crystal & space group & system & functional & remark & result \\
\hline
amorphous SiO$_2$ with a surface OH density of 4.1 nm⁻² & - & band of the bend of OH bonded to Si (the highest in wavenumber of 3 such; one mode per cell) at the reacting site before the step O-H* + Hf(NEtMe)4 → O-Hf(NEtMe)3* + HNEtMe, 1.5 nm² cell & rev-vdW-DF2 & such values missed their lab check in r2SCAN+rVV10; one small patch, and a learned potential made the glass & harmonic frequency ω 1143 cm^-1 \\
hydrogen-terminated silicon (111) with one hydrogen atom on every surface atom & - & band of the symmetric Si-C stretch of CH3 bonded to Si (mixed with the bend of SiH bonded to three Si; one mode per cell) at the reacting site after the step Si-H* + SiMe3(NMe2) → Si-SiMe3* + HNMe2, 1.2 nm² cell & rev-vdW-DF2 & the product may have lower forms & harmonic frequency ω 607 cm^-1 \\
Ge(100)-(2×1), with one OH and one H on each dimer, and every OH on the same side of the row & - & band of the antisymmetric Hf-N stretch of N bonded to two C and Hf (mixed with the rock of CH3 bonded to N; symmetric N-C stretch of CH3 bonded to N; one mode per cell) at the reacting site after the step O-H* + Hf(NMe2)4 → O-Hf(NMe2)3* + HNMe2, 1.3 nm² cell & GGA-PBEsol & another conformer than in r2SCAN+rVV10; the product may have lower forms & harmonic frequency ω 528 cm^-1 \\
amorphous InGaZnO$_4$ with a surface OH density of 6.9 nm⁻² & - & band of the bend of OH bonded to Ga (mixed with the bend of OH bonded to two Zn; one mode per cell) at the reacting site before the step O-SiH2(NEt2)* + H2O → O-SiH2(OH)* + HNEt2 (earlier: SiH2(NEt2)2 binds at O-H and loses NEt2 as HNEt2), 1.2 nm² cell & rev-vdW-DF2 & such values missed their lab check in r2SCAN+rVV10; one small patch, and a learned potential made the glass & harmonic frequency ω 829 cm^-1 \\
hydroxylated monoclinic HfO2(-111), with 2.3 terminal OH and 2.3 bridging OH per nm² & - & gain peak (mostly the Mo-O stretch of O bonded to Mo) in the infrared difference spectrum (after less before, reacting groups only, field normal to the surface, 20 cm-1 line width) of the step O-H* + O-MoO2Cl* → (O)2MoO2* + HCl (earlier: MoO2Cl2 binds at O-H and loses Cl as HCl), 1.3 nm² cell & r2SCAN+rVV10 & such values missed their lab check in r2SCAN+rVV10; other bonds also changed, which the equation doesn't show; the product may have lower forms & harmonic frequency ω 1016 cm^-1 \\
cubic gallium arsenide & - & Li interstitial defect paired with a Cu dopant on a Ga site, charge -1, C3v symmetry, local vibrational mode: the 2nd highest of 2, 2-fold degenerate & r²SCAN & - & harmonic frequency ω 340 cm^-1; ω$_{harm}$ (64-site cell, 1 k-point) 348 cm^-1; ω$_{harm}$ (⁶Li substituted for ⁷Li at the defect Li) 361 cm^-1 \\
HfSiO4 & I41/amd & F on O's site next to a vacancy of Hf, charge -1, C1 symmetry, local vibrational mode: the 2nd highest of 3 found about its light atoms, mainly a stretch of Si-O, in a phonon gap & HSE06 at r2SCAN's lattice & its lab check passed, but had no case like this & harmonic frequency ω 777 cm^-1 \\
β-Si3N4(0001) with 6.0 NH2 and 6.0 NH per nm² & - & band of the Si-N stretch of NH2 bonded to Hf and Si (the lower in wavenumber of 2 such; one mode per cell) at the reacting site after the step N-H* + HfBr4 → N-HfBr3* + HBr, 1.5 nm² cell & r2SCAN+rVV10 & such values missed their lab check in r2SCAN+rVV10; the product may have lower forms; less sure, as it couples to atoms that were held & harmonic frequency ω 750 cm^-1; harmonic wavenumber with deuterium substituted for hydrogen 722 cm^-1 \\
alpha-quartz germanium dioxide & P3$_1$21 & P dopant on a Ge site paired with an Al dopant on a Ge site, charge 0, C1 symmetry, local vibrational mode: the highest of 12, mainly a stretch of O-P & PBEsol at r2SCAN's lattice & its lab check passed, but had no case like this & harmonic frequency ω 1153 cm^-1 \\
wurtzite gallium nitride & - & P dopant on a N site paired with a Fe dopant on a Ga site, charge -1, Cs symmetry, local vibrational mode: the 2nd highest of 3, in a phonon gap & HSE06 at r2SCAN's lattice & its lab check passed, but had no case like this & harmonic frequency ω 468 cm^-1 \\
cubic aluminum arsenide & - & O dopant on an As site paired with a C dopant on an As site, charge 0, Cs symmetry, local vibrational mode: the 4th highest of 12 found about its light atoms & r²SCAN & further local modes may be missing & harmonic frequency ω 463 cm^-1; harmonic frequency ω with the defect oxygen atom labeled as ¹⁸O instead of ¹⁶O 444 cm^-1 \\
bare Ru(0001) & - & band of the antisymmetric C-H stretch of CH3 bonded to three Ru (6 modes per cell) at the reacting site after the step AlMe2* → AlMe* + Me* (earlier: AlMe3 monomer dissociates at its bond to Me), 1.0 nm² cell & GGA-PBEsol & such values missed their lab check in r2SCAN+rVV10; one Me had left the Al atom beforehand, which the equation doesn't show; the product may have lower forms & intensity-weighted centroid of the harmonic frequencies 2710 cm^-1 \\
bare W(110) surface & - & band of the rock of CH3 bonded to N (the highest in wavenumber of 3 such; one mode per cell) at the reacting site after the step SiMe3(NMe2) → SiMe3* + NMe2*, 1.1 nm² cell & GGA-PBEsol & such values missed their lab check in r2SCAN+rVV10; the product may have lower forms & harmonic frequency ω 1140 cm^-1 \\
4H-SiC & P63mc & vanadium (V, which isn't a vacancy) on Si's site next to interstitial C, 4H polytype, charge +2, Cs symmetry, local vibrational mode: the 2nd highest of 3 found about its light atoms, mostly of atoms other than the defect's C, in a phonon gap & r²SCAN & its lab check passed, but had no case like this; further local modes may be missing & harmonic frequency ω 719 cm^-1; wavenumber ν̃ in the harmonic approximation (C-13 replacing one C-12 atom 1.47 Å away from the defect's C) 702 cm^-1 \\
bare Ir(111) & - & band of the Ir-F stretch of F bonded to Ir (one mode per cell) at the reacting site after the step MoF6 → MoF5* + F*, 1.0 nm² cell & GGA-PBEsol & such values missed their lab check in r2SCAN+rVV10; the product may have lower forms & harmonic frequency ω 552 cm^-1 \\
zinc-blende ZnS(110), with one H2S for each top Zn, a third of them split into SH and H & - & band of the less bonded S-H stretch of hydrogen-bonded SH2 bonded to Zn (2 modes per cell) at the reacting site before the step S-H* + MoO2Cl2 → S-MoO2Cl* + HCl, 1.2 nm² cell & rev-vdW-DF2 & - & intensity-weighted centroid of the harmonic frequencies 2341 cm^-1 \\